Simulation summary

rev-vdW-DF2//r2SCAN+rVV10 gives the etch reaction CuCl2(s) + iPrOH(g) → CuCl(OiPr)(g) + HCl(g) of bulk CuCl2 in C2/m (remark: only r2SCAN+rVV10 has a lab check's verdict) a net reaction energy per atom removed of 2.01 eV. r2SCAN meta-GGA gives a Ga atom (bonded to 4 O; 2.62 Å from the defect) at an O vacancy holding two H (charge 0; as two H on metals; the missing O was bonded to 3 Ga; nearest metals Ga at 1.9 Å, Ga at 2.0 Å, Ga at 2.1 Å, Ga at 3.7 Å and Ga at 3.9 Å) in amorphous ternary oxide containing indium and gallium in a mole ratio of 1 to 5 (remark: not checked against measurements; a learned potential made the glass; with the core hole its sign may differ) an initial-state Ga 1s binding energy relative to the average for gallium in the defect-free film of 0.67 eV and a ΔE_B(Ga 1s, initial state) with respect to the same site in the defect-free cell of 0.00 eV. HSE06 on r2SCAN geometries gives an O atom (bonded to 2 Ga and 1 Zn; to 3 Ga without the defect; 2.92 Å from the defect) at an O vacancy (charge 0; the missing O was bonded to 2 Ga and 1 Zn; nearest metals Ga at 1.3 Å, Zn at 1.8 Å, Ga at 2.4 Å, Ga at 2.9 Å and Zn at 3.5 Å) in amorphous ternary oxide containing gallium and zinc in a mole ratio of 5 to 1 (remark: such values missed their lab check; a learned potential made the glass) a C_Q(¹⁷O) of 4.67 MHz. HSE06 on r2SCAN+rVV10 geometries gives a single CuInP2S6-type layer of CuYP2Se6 (upward-pointing dipole, relaxed from a polar starting structure) (remark: not checked against measurements; another form is lower than the polar one) a valence band maximum at the Γ point with respect to the top-surface vacuum level of -6.301 eV and a K-valley conduction band edge E_c relative to the vacuum level on the upper side of -3.861 eV. RPBE//r2SCAN+rVV10 gives diamond(111), with one H on each top C atom, after adsorbing 6.8 HF per nm² (cell area 0.88 nm²) (remark: a rebuilt layer, which a real surface needn't reach; r2SCAN+rVV10 missed its lab check on level shifts) a ΔE_vac vs. the unmodified surface (referenced to the potential deep in the slab) of 0.91 eV. r2SCAN meta-GGA predicts that an O atom (bonded to 1 Ga and 3 Zn; 3.88 Å from the defect) at interstitial H (charge -1; as a hydroxyl; nearest metals Zn at 2.3 Å, Zn at 2.4 Å, Zn at 2.5 Å, Ga at 2.5 Å and Zn at 2.7 Å) in amorphous ternary oxide containing gallium and zinc in a mole ratio of 1 to 5 (remark: not checked against measurements; a learned potential made the glass; metals trap two of the electrons, and in HSE06 such forms are almost never as stable as charge +1; includes a lasting rearrangement of the glass; without the cell's charged background, about 0.2 eV higher per unit of positive charge; with the core hole its sign may differ) has an initial-state O 1s binding energy relative to the average for oxygen in the defect-free film of 0.03 eV and a ΔE_B(O 1s, initial state) with respect to the same site in the defect-free cell of -0.08 eV. DD-PBE0 on HSE06 geometries predicts that the complex formed by substitutional sulfur on the oxygen site and a vacancy on the oxygen sublattice in quartz (silica) in P3_221 (charge +1, spin 1/2, about C1 symmetry, nucleus: Si with 3 O at 1.61 to 1.62 Å and 1 S at 2.10 Å, 3.45 Å from the atom with the most spin) (remark: this charge is never the stable one; the isotropic part lacks core polarization) has a ²⁹Si Fermi contact term of -29.7 MHz and an anisotropic ²⁹Si hyperfine constant b (A∥ = a + 2b) of -2.18 MHz. r2SCAN meta-GGA gives an O atom (bonded to 2 Ga and 1 Zn; 2.73 Å from the defect) at an O vacancy (charge 0; the missing O was bonded to 1 In and 2 Ga; nearest metals Ga at 1.7 Å, Ga at 1.8 Å, In at 2.6 Å, In at 3.2 Å and Zn at 3.5 Å) in a-InGaZnO (In:Ga:Zn = 2:3:1) (remark: not checked against measurements; a learned potential made the glass; with the core hole its sign may differ) an initial-state O 1s binding energy relative to the average for oxygen in the defect-free film of 0.54 eV and a ΔE_B(O 1s, initial state) with respect to the same site in the defect-free cell of -0.18 eV. ωB97M-V/SMD//B3LYP-D4 predicts that the third transition state in the aqueous cleavage of the Si-O bond of Si(OSiH3)2F-OSiH3 (a cluster model of SiO2) by acid hydrolysis with H3O⁺ (3 further explicit waters, etchant at 1 mol/L, associative path; at this point: Si-O breaks) has a Si–O(leaving group) Wiberg bond index of 0.19, an IAO charge on the central Si atom of 1.97 e and an IAO partial charge of the leaving oxygen atom of -0.86 e. r2SCAN+rVV10 gives an MFM capacitor at V = 0 (film: Pca21 Hf0.5Zr0.5O2 (001), both electrodes: W (110)) (N = 8 cation planes, ordered solid solution, bcc W coherently strained to the film, abrupt single-domain slab, P measured from cubic Fm-3m fluorite, one monolayer of Ta in place of the top electrode's first plane) (remark: not checked against measurements; such voltages were far off in lab checks, mostly with the wrong sign) a built-in bias from the top-minus-bottom electron barrier difference at zero electric displacement of -0.36 V. r2SCAN meta-GGA gives an In atom (bonded to 6 O; 3.91 Å from the defect) at two interstitial H from a split H2 (charge 0; as one H on metal and a hydroxyl; the metals nearest to either H are Zn at 1.6 Å, Zn at 1.9 Å, Ga at 2.3 Å, Zn at 2.5 Å and In at 2.7 Å) in a-InGaZnO (In:Ga:Zn = 3:1:2) (remark: not checked against measurements; a learned potential made the glass; includes a lasting rearrangement of the glass; with the core hole its sign may differ) an initial-state In 1s binding energy relative to the average for indium in the defect-free film of 0.00 eV and a ΔE_B(In 1s, initial state) with respect to the same site in the defect-free cell of 0.29 eV. r2SCAN+rVV10 gives the etch step (*N)(*O)2Si(NH2) + H2O(g) → (*N)(*O)2Si(OH) + NH3(g) (H2O replacing NH2) on amorphous Si2N2O surface bearing 1.7 NH2 groups, 3.4 OH groups and 3.4 NH groups per square nanometer (Si site with initial bond lengths Si-O 1.63, 1.64 Å and Si-N 1.71, 1.72 Å, breaking the 1.71 Å bond, 1.18 nm² cell) (remark: its edge-sharing tetrahedra may be unusually reactive; one patch of a glass that a learned potential made; one site of one small amorphous model; the surface is metastable, as it has a lower form) a ΔZPE of reaction (isolated reactants to isolated products) of 0.04 eV.